aluminum telluride [Pmmn, No. 59] by optB86b-vdW -> computed band gap 0.5 eV [expt.: Al2Te3 (phase not stated): band gap 2.4 eV]
As7 Bi1 Ga8 [F4̄3m, No. 216] by HSEsol -> computed band gap 0.6 eV
Cu4CdZnSn2S8 [C2] by HSE06 hybrid DFT -> computed band gap 1.2 eV
AuGeSiP3 [Cm] by HSE06 hybrid DFT (remark: without spin-orbit coupling) -> computed band gap 0.0 eV